BaSr2Ge3O9 in P-1 by HSE06 -> computed bandgap 5.10 eV
La2Zr3N6 in C2/m, monoclinic by HSE06 -> computed bandgap 1.45 eV
Pb2Pd3O9 in I23, cubic by r²SCAN -> computed bandgap 0.00 eV
LiSbO3 in R-3 by r²SCAN -> computed bandgap 3.76 eV